Calculated properties

According to r²SCAN, a pair made of a native O interstitial and Ti incorporated on the Hf sublattice in orthorhombic HfO$_2$ [Pca2$_1$, #29] (charge +2, at a 3-fold site of O, C1 symmetry, atom: the defect's O with the shorter distance to its nearest O, with 1 O, 1 Ti and 2 Hf as neighbours) has an on-site force constant along the stiffest axis (all other atoms fixed) of 28.3 eV/Å², a second-largest eigenvalue of the single-atom Hessian (all other atoms frozen) of 15.1 eV/Å² and an on-site IFC (softest axis, other atoms fixed) of 6.26 eV/Å².

According to r²SCAN, a pair made of Hf incorporated on the La sublattice and Al incorporated on the La sublattice in hexagonal La$_2$O$_3$ [P$\bar{3}$m1, #164] (charge +1, C1 but nearly Cs symmetry, atom: the defect's Al, with 4 O as neighbours) has an on-site force constant along the stiffest axis (all other atoms fixed) of 27.5 eV/Å², a second-largest eigenvalue of the single-atom Hessian (all other atoms frozen) of 22.8 eV/Å² and an on-site IFC (softest axis, other atoms fixed) of 19.5 eV/Å².

At the r²SCAN level, a pair made of Re incorporated on the Mo sublattice and C incorporated on the S sublattice in 2H-MoS$_2$ (2H polytype, at the measured lattice, charge +1, Cs symmetry, atom: the defect's C, with 1 Re and 2 Mo as neighbours) shows an on-site force constant along the stiffest axis (all other atoms fixed) of 16.8 eV/Å², a second-largest eigenvalue of the single-atom Hessian (all other atoms frozen) of 16.4 eV/Å² and an on-site IFC (softest axis, other atoms fixed) of 14.3 eV/Å².

According to r²SCAN, a pair made of a native O interstitial and a native O interstitial in ordered Hf$_{0.5}$Zr$_{0.5}$O$_2$ [Pc, #7] (polar orthorhombic phase, Hf and Zr in alternate (001) planes, charge 0, at a 3-fold site of O, C1 symmetry, atom: one of the defect's two O, with 1 O, 2 Zr and 1 Hf as neighbours) (remark: the structure may be metastable in r2SCAN) has an on-site force constant along the stiffest axis (all other atoms fixed) of 28.7 eV/Å², a second-largest eigenvalue of the single-atom Hessian (all other atoms frozen) of 17.8 eV/Å² and an on-site IFC (softest axis, other atoms fixed) of 4.32 eV/Å².

At the r²SCAN level, N on C's site next to N on C's site in C [Fd-3m] (charge +1, D3d symmetry, atom: the other of the defect's two N, with 3 C as neighbours) shows an on-site force constant along the stiffest axis (all other atoms fixed) of 44.5 eV/Å², a second-largest eigenvalue of the single-atom Hessian (all other atoms frozen) of 44.1 eV/Å² and an on-site IFC (softest axis, other atoms fixed) of 30.4 eV/Å².

At the r²SCAN level, a native P interstitial in zinc-blende GaP (charge 0, Cs symmetry, atom: the defect's P, with 1 P and 1 Ga as neighbours) shows an on-site force constant along the stiffest axis (all other atoms fixed) of 21.7 eV/Å², a second-largest eigenvalue of the single-atom Hessian (all other atoms frozen) of 10.4 eV/Å² and an on-site IFC (softest axis, other atoms fixed) of 1.84 eV/Å².

At the r²SCAN level, a pair made of Cl incorporated on the C sublattice and As incorporated on the Si sublattice in 4H-SiC (4H polytype, charge +1, Cs symmetry, atom: the defect's Cl, with 3 Si and 1 As as neighbours) shows an on-site force constant along the stiffest axis (all other atoms fixed) of 12.2 eV/Å², a second-largest eigenvalue of the single-atom Hessian (all other atoms frozen) of 11.3 eV/Å² and an on-site IFC (softest axis, other atoms fixed) of 8.17 eV/Å².

According to r²SCAN, a pair made of Li incorporated on the Al sublattice and B incorporated on the Al sublattice in wurtzite AlN [P6$_3$mc, #186] (charge -1, C1 symmetry, atom: the defect's Li, with 4 N as neighbours) (remark: further local modes may be missing) has an on-site force constant along the stiffest axis (all other atoms fixed) of 7.76 eV/Å², a second-largest eigenvalue of the single-atom Hessian (all other atoms frozen) of 6.70 eV/Å² and an on-site IFC (softest axis, other atoms fixed) of 3.33 eV/Å².

At the r²SCAN level, C on B's site next to O on N's site in BN [F-43m] (charge -1, Cs symmetry, atom: the defect's O, with 3 B as neighbours) shows an on-site force constant along the stiffest axis (all other atoms fixed) of 39.6 eV/Å², a second-largest eigenvalue of the single-atom Hessian (all other atoms frozen) of 38.7 eV/Å² and an on-site IFC (softest axis, other atoms fixed) of 15.7 eV/Å².

At the r²SCAN level, a pair made of an interstitial H atom and a vacancy on the B sublattice in cubic BAs (charge -2, nearly C3v symmetry, atom: the defect's H, with 1 As as neighbours) (remark: the structure may be metastable in r2SCAN; may depend on the cell's size and k-points) shows an on-site force constant along the stiffest axis (all other atoms fixed) of 14.9 eV/Å², a second-largest eigenvalue of the single-atom Hessian (all other atoms frozen) of 0.26 eV/Å² and an E$_{ZP}$(H) − E$_{ZP}$(D) in the harmonic approximation of 41 meV.

According to r²SCAN, a vacancy of Al next to interstitial H in theta-Al2O3 [C2/m] (charge -2, Cs symmetry, atom: the defect's H, with 1 O as neighbours) has an on-site force constant along the stiffest axis (all other atoms fixed) of 47.4 eV/Å², a second-largest eigenvalue of the single-atom Hessian (all other atoms frozen) of 2.92 eV/Å², an on-site IFC (softest axis, other atoms fixed) of 1.28 eV/Å² and an E$_{ZP}$(H) − E$_{ZP}$(D) in the harmonic approximation of 89 meV.

According to r²SCAN, a pair made of a native O interstitial and Al incorporated on the Y sublattice in cubic Y$_2$O$_3$ (charge 0, C1 symmetry, atom: the defect's O, with 1 O, 1 Al and 2 Y as neighbours) has an on-site force constant along the stiffest axis (all other atoms fixed) of 23.9 eV/Å², a second-largest eigenvalue of the single-atom Hessian (all other atoms frozen) of 10.9 eV/Å² and an on-site IFC (softest axis, other atoms fixed) of 3.57 eV/Å².

According to r²SCAN, a pair made of an interstitial Li atom and Cu incorporated on the Ga sublattice in zinc-blende GaAs (charge -1, C3v symmetry, atom: the defect's Li, with 1 Cu, 3 Ga and 6 As as neighbours) has an on-site force constant along the stiffest axis (all other atoms fixed) of 3.33 eV/Å², a second-largest eigenvalue of the single-atom Hessian (all other atoms frozen) of 2.56 eV/Å² and an on-site IFC (softest axis, other atoms fixed) of 2.55 eV/Å².

According to r²SCAN, a pair made of N incorporated on the O sublattice and F incorporated on the O sublattice in cubic Sc$_2$O$_3$ (charge -1, C1 symmetry, atom: the defect's F, with 4 Sc as neighbours) has an on-site force constant along the stiffest axis (all other atoms fixed) of 11.6 eV/Å², a second-largest eigenvalue of the single-atom Hessian (all other atoms frozen) of 5.86 eV/Å² and an on-site IFC (softest axis, other atoms fixed) of 3.11 eV/Å².

At the r²SCAN level, a pair made of N incorporated on the S sublattice and N incorporated on the S sublattice in tungstenite (WS$_2$) [P6$_3$/mmc, #194] (2H polytype, at the measured lattice, charge 0, Cs symmetry, atom: the other of the defect's two N, with 3 W as neighbours) shows an on-site force constant along the stiffest axis (all other atoms fixed) of 18.5 eV/Å², a second-largest eigenvalue of the single-atom Hessian (all other atoms frozen) of 17.6 eV/Å² and an on-site IFC (softest axis, other atoms fixed) of 16.5 eV/Å².

At the r²SCAN level, a pair made of P incorporated on the Se sublattice and N incorporated on the Se sublattice in 2H-WSe$_2$ [P6$_3$/mmc, #194] (2H polytype, at the measured lattice, charge 0, C1 symmetry, atom: the defect's N, with 3 W as neighbours) shows an on-site force constant along the stiffest axis (all other atoms fixed) of 18.5 eV/Å², a second-largest eigenvalue of the single-atom Hessian (all other atoms frozen) of 17.4 eV/Å² and an on-site IFC (softest axis, other atoms fixed) of 16.0 eV/Å².

According to r²SCAN, a pair made of Si incorporated on the Ga sublattice and Al incorporated on the Ga sublattice in wurtzite GaN [P6$_3$mc, #186] (charge +1, Cs symmetry, atom: the defect's Si, with 4 N as neighbours) (remark: further local modes may be missing) has an on-site force constant along the stiffest axis (all other atoms fixed) of 30.2 eV/Å², a second-largest eigenvalue of the single-atom Hessian (all other atoms frozen) of 29.8 eV/Å² and an on-site IFC (softest axis, other atoms fixed) of 28.4 eV/Å².

At the r²SCAN level, F on O's site next to N on O's site in wurtzite ZnO [P63mc] (charge +1, Cs symmetry, atom: the defect's F, with 4 Zn as neighbours) shows an on-site force constant along the stiffest axis (all other atoms fixed) of 4.94 eV/Å², a second-largest eigenvalue of the single-atom Hessian (all other atoms frozen) of 4.80 eV/Å² and an on-site IFC (softest axis, other atoms fixed) of 3.45 eV/Å².

At the r²SCAN level, a pair made of an interstitial Ni atom and a substitutional S dopant in diamond cubic Si (charge +2, C1 symmetry, atom: the defect's S, with 1 Ni and 4 Si as neighbours) shows an on-site force constant along the stiffest axis (all other atoms fixed) of 12.4 eV/Å², a second-largest eigenvalue of the single-atom Hessian (all other atoms frozen) of 8.56 eV/Å² and an on-site IFC (softest axis, other atoms fixed) of 1.53 eV/Å².

According to r²SCAN, a pair made of an interstitial O atom and a substitutional N dopant in Ge-I (at the measured lattice, charge +1, Cs symmetry, atom: the defect's O, with 2 Ge as neighbours) has an on-site force constant along the stiffest axis (all other atoms fixed) of 38.6 eV/Å², a second-largest eigenvalue of the single-atom Hessian (all other atoms frozen) of 6.76 eV/Å² and an on-site IFC (softest axis, other atoms fixed) of 0.87 eV/Å².

At the r²SCAN level, Al on Ge's site next to Si on Ge's site in rutile GeO2 [P42/mnm] (charge -1, C2v symmetry, atom: the defect's Si, with 6 O as neighbours) shows an on-site force constant along the stiffest axis (all other atoms fixed) of 33.3 eV/Å², a second-largest eigenvalue of the single-atom Hessian (all other atoms frozen) of 25.8 eV/Å² and an on-site IFC (softest axis, other atoms fixed) of 17.1 eV/Å².

According to r²SCAN, a pair made of a native Ga interstitial and C incorporated on the O sublattice in monoclinic Ga$_2$O$_3$ (charge +3, at a 3-fold site of O, C1 symmetry, atom: the defect's C, with 1 O and 3 Ga as neighbours) has an on-site force constant along the stiffest axis (all other atoms fixed) of 31.2 eV/Å², a second-largest eigenvalue of the single-atom Hessian (all other atoms frozen) of 22.1 eV/Å² and an on-site IFC (softest axis, other atoms fixed) of 18.7 eV/Å².

According to r²SCAN, a pair made of N incorporated on the O sublattice and Al incorporated on the Si sublattice in hafnon (HfSiO$_4$) (charge +3, C1 symmetry, atom: the defect's N, with 1 O as neighbours) has an on-site force constant along the stiffest axis (all other atoms fixed) of 90.9 eV/Å², a second-largest eigenvalue of the single-atom Hessian (all other atoms frozen) of 3.77 eV/Å² and an on-site IFC (softest axis, other atoms fixed) of 2.27 eV/Å².

According to r²SCAN, a pair made of an interstitial H atom and N incorporated on the O sublattice in romarchite (SnO) (charge 0, C1 but nearly Cs symmetry, atom: the defect's N, with 1 H and 3 Sn as neighbours) has an on-site force constant along the stiffest axis (all other atoms fixed) of 43.2 eV/Å², a second-largest eigenvalue of the single-atom Hessian (all other atoms frozen) of 13.7 eV/Å² and an on-site IFC (softest axis, other atoms fixed) of 12.5 eV/Å².

At the r²SCAN level, a pair made of N incorporated on the O sublattice and B incorporated on the Mg sublattice in cubic MgO [Fm$\bar{3}$m, #225] (charge -2, C4v symmetry, atom: the defect's N, with 1 B and 5 Mg as neighbours) shows an on-site force constant along the stiffest axis (all other atoms fixed) of 57.3 eV/Å², a second-largest eigenvalue of the single-atom Hessian (all other atoms frozen) of 9.97 eV/Å² and an on-site IFC (softest axis, other atoms fixed) of 9.95 eV/Å².